Computed values

Q: What does SevenNet-0 (machine-learned potential) give for SnSSe (space group Pm) (remark: doubtful: it includes the strain energy of another functional's geometry)?
A: The E$_{f}$ is -0.35 eV atom⁻¹.

Task: estimate the r²SCAN result for barium zinc tungstate (space group R-3m).
Answer: E$_{f}$ -2.70 eV atom⁻¹

Task: estimate the SevenNet-0 (machine-learned potential) result for Ir$_{3}$Co$_{4}$ (space group Immm).
Answer: E$_{f}$ 0.03 eV atom⁻¹

Q: What does PBEsol give for ordered ScRu$_{2}$Ga$_{0.5}$In$_{0.5}$ (space group P4/mmm)?
A: The E$_{f}$ is -0.32 eV atom⁻¹.

Task: estimate the HSE06 result for Sr2CdAl7 (space group P-4m2).
Answer: E$_{f}$ -0.26 eV atom⁻¹

Task: estimate the HSE06 result for Ca2MgTe3 (space group Immm) (remark: doubtful: it includes the strain energy of another functional's geometry).
Answer: E$_{f}$ -1.52 eV atom⁻¹

Task: estimate the PBEsol result for La$_{2}$C$_{2}$N$_{4}$ClF (space group Pm).
Answer: E$_{f}$ -1.51 eV atom⁻¹

Task: estimate the rSCAN result for ZnAl$_{4}$P$_{4}$S (space group R3m) (remark: doubtful: it includes the strain energy of another functional's geometry).
Answer: E$_{f}$ -0.81 eV atom⁻¹

Q: What does HSE06 give for Hf4MoSe8Te2 (space group P3m1) (remark: doubtful: it includes the strain energy of another functional's geometry)?
A: The E$_{f}$ is -1.14 eV atom⁻¹.

Task: estimate the MACE-MPA-0 (machine-learned potential) result for zinc metasilicate (space group R-3c).
Answer: E$_{f}$ -2.15 eV atom⁻¹
Measurements on ZnSiO3 (phase not stated) find a formation enthalpy of -1262 kJ/mol.

Q: What does OFR2 give for SrMgAg$_{2}$Ga$_{2}$ (space group P-3m1) (remark: doubtful: it includes the strain energy of another functional's geometry)?
A: The E$_{f}$ is -0.31 eV atom⁻¹.

Q: What does r²SCAN give for SrAg$_{4}$Sn (space group F-43m)?
A: The E$_{f}$ is -0.24 eV atom⁻¹.

Task: estimate the PBEsol result for Na$_{2}$NiO$_{3}$ (space group C2/m).
Answer: E$_{f}$ -1.23 eV atom⁻¹

Q: What does PET-MAD-S 1.6 (machine-learned potential) give for Ge$_{2}$SnTe$_{4}$ (space group C2/m)?
A: The E$_{f}$ is -0.05 eV atom⁻¹.

Task: estimate the SG4 result for barium digermanide (space group P-3m1).
Answer: E$_{f}$ -0.58 eV atom⁻¹

Q: What does MACE-MPA-0 (machine-learned potential) give for Ta$_{2}$Co$_{3}$Ag$_{2}$ (space group R3m)?
A: The E$_{f}$ is 0.33 eV atom⁻¹.